At the LDA level, Ge4SeTe3 (space group Pm) (under uniaxial strain of -0.8% in the [100] direction) shows an energy difference ΔE with respect to the unstrained lattice of 0.386 meV/atom and a uniaxial stress σ (positive in tension) of -0.504 GPa. According to PBEsol, LaMnNP (space group P4/nmm) ((001)-plane biaxial strain: +3%, cell clamped out of plane) has an energy difference ΔE with respect to the unstrained lattice of 29.39 meV/atom and a mean biaxial stress (tension positive) of 10.14 GPa. At the MACE-MPA-0 (machine-learned potential) level, V2MoAl (space group P42/mmc) (under uniaxial strain of -1% in the [110] direction) shows an energy difference ΔE with respect to the unstrained lattice of 0.765 meV/atom and a uniaxial stress σ (positive in tension) of -1.691 GPa. At the MACE-MPA-0+D3(BJ) (machine-learned potential) level, In3GaSe3S (space group Cm) (biaxial ε_∥ = -1%, (100) plane) shows an energy difference ΔE with respect to the unstrained lattice of 1.788 meV/atom and a mean biaxial stress (tension positive) of -1.042 GPa. At the r2SCAN+D3(BJ) level, SnPt2S4Se2 (space group P3m1) (+1.5% biaxial strain in the (0001) plane) shows an energy difference ΔE with respect to the unstrained lattice of 5.392 meV/atom and a mean biaxial stress (tension positive) of 2.722 GPa. At the PET-OMat-S (machine-learned potential) level, Mg3Y3Au2Cu (space group P-62m) (-2.4% biaxial strain in the (11-20) plane) shows an energy difference ΔE with respect to the unstrained lattice of 6.755 meV/atom and a mean biaxial stress (tension positive) of -2.048 GPa. At the MACE-MPA-0 (machine-learned potential) level, Y4Al5Zn (space group Amm2) (under uniaxial strain of -0.5% in the [100] direction) shows an energy difference ΔE with respect to the unstrained lattice of 0.207 meV/atom and a uniaxial stress σ (positive in tension) of -0.601 GPa. According to SevenNet-l3i5 (machine-learned potential), Ba2HgSbBi (space group Cmc21) (-1.5% biaxial strain in the (001) plane) has an energy difference ΔE with respect to the unstrained lattice of 2.038 meV/atom and a mean biaxial stress (tension positive) of -0.539 GPa. At the PET-OMat-S (machine-learned potential) level, Ga2Al3AsSb4 (space group Cm) (under uniaxial strain of +2% in the [010] direction) shows an energy difference ΔE with respect to the unstrained lattice of 2.606 meV/atom and a uniaxial stress σ (positive in tension) of 1.449 GPa. At the SevenNet-l3i5 (machine-learned potential) level, Ca2Au5Al2 (space group P4/mmm) (+1% biaxial strain in the (100) plane) shows an energy difference ΔE with respect to the unstrained lattice of 0.617 meV/atom and a mean biaxial stress (tension positive) of 0.460 GPa. According to PET-MAD-S 1.6 (machine-learned potential), Ga4AlP2As3 (space group Imm2) (biaxial ε_∥ = +2.4%, (010) plane) has an energy difference ΔE with respect to the unstrained lattice of 11.63 meV/atom and a mean biaxial stress (tension positive) of 3.462 GPa. At the MACE-MPA-0 (machine-learned potential) level, HfZrTi2Nb4Ge4 (space group Amm2) (+1% uniaxial strain along [100]) shows an energy difference ΔE with respect to the unstrained lattice of 1.427 meV/atom and a uniaxial stress σ (positive in tension) of 2.515 GPa. At the PBEsol level, bismuth niobate (BiNbO4) (space group C2/c) (biaxial ε_∥ = +0.75%, (010) plane) shows an energy difference ΔE with respect to the unstrained lattice of 1.200 meV/atom and a mean biaxial stress (tension positive) of 2.122 GPa. At the PET-OMat-S (machine-learned potential) level, RbKCl2F12 (space group R-3) (biaxial ε_∥ = -2%, (11-20) plane) shows an energy difference ΔE with respect to the unstrained lattice of 1.382 meV/atom and a mean biaxial stress (tension positive) of -0.718 GPa. According to PET-MAD-S 1.6 (machine-learned potential), RhZn2Ga (space group P21/m) (+1% biaxial strain in the (001) plane) has an energy difference ΔE with respect to the unstrained lattice of 1.948 meV/atom and a mean biaxial stress (tension positive) of 2.211 GPa. According to CHGNet 0.3.0 (machine-learned potential), Cu4O3 (space group I41/amd) (-0.8% biaxial strain in the (110) plane) has an energy difference ΔE with respect to the unstrained lattice of 0.306 meV/atom and a mean biaxial stress (tension positive) of -0.497 GPa. At the EAM (force field) level, FePtNi4 (space group Cmmm) (+4.5% biaxial strain in the (100) plane) shows an energy difference ΔE with respect to the unstrained lattice of 16.18 meV/atom and a mean biaxial stress (tension positive) of 3.873 GPa. At the MACE-MPA-0 (machine-learned potential) level, LaNa2BiS4 (space group P-1) (under uniaxial strain of -3% in the [001] direction) shows an energy difference ΔE with respect to the unstrained lattice of 3.667 meV/atom and a uniaxial stress σ (positive in tension) of -1.640 GPa. At the MACE-MPA-0 (machine-learned potential) level, Mo2N (space group I41/amd) (+2.4% uniaxial strain along [110]) shows an energy difference ΔE with respect to the unstrained lattice of 4.687 meV/atom and a uniaxial stress σ (positive in tension) of 5.113 GPa. According to MACE-MPA-0 (machine-learned potential), Lu4CO3 (space group Cmmm) ((001)-plane biaxial strain: -4.5%, cell clamped out of plane) has an energy difference ΔE with respect to the unstrained lattice of 79.69 meV/atom and a mean biaxial stress (tension positive) of -24.85 GPa. According to r²SCAN, epsilon-cobalt monosilicide (under uniaxial strain of +2% in the [111] direction) has an energy difference ΔE with respect to the unstrained lattice of 4.201 meV/atom and a uniaxial stress σ (positive in tension) of 6.404 GPa. According to MACE-MPA-0 (machine-learned potential), Bi2InO4F (space group C2/m) (biaxial ε_∥ = +1.6%, (001) plane) has an energy difference ΔE with respect to the unstrained lattice of 3.601 meV/atom and a mean biaxial stress (tension positive) of 2.384 GPa. At the SevenNet-l3i5 (machine-learned potential) level, In3NP2 (space group P3m1) (biaxial ε_∥ = +0.8%, (0001) plane) shows an energy difference ΔE with respect to the unstrained lattice of 1.124 meV/atom and a mean biaxial stress (tension positive) of 1.000 GPa. According to MACE-MPA-0 (machine-learned potential), Fe5CoNi2 (space group I4/mmm) (+1% biaxial strain in the (001) plane) has an energy difference ΔE with respect to the unstrained lattice of 1.181 meV/atom and a mean biaxial stress (tension positive) of 1.557 GPa.